DFT results

With RPA@r2SCAN, we obtain for InB4PSbAs3 (space group P1) an InB4PSb4–InB4PAs4 mixing energy (I-4 endmembers as reference) of 20.03 meV/atom.